Computed values

We ran r2SCAN+rVV10 on a Cl atom (bonded to 3 Co of the surface) of reacted WOCl4 (split into Cl3OW (on Co) and Cl (on Co)) on bare Co(0001) (coverage 1.19 per nm²) (remark: other products may be lower) and found that its d_min(Cl_ads–Co_surf) is 2.31 Å, its maximum bond length r_max(Cl–Co_surf) is 2.36 Å and its vertical position with respect to the top non-H surface atom prior to adsorption is 1.9 Å.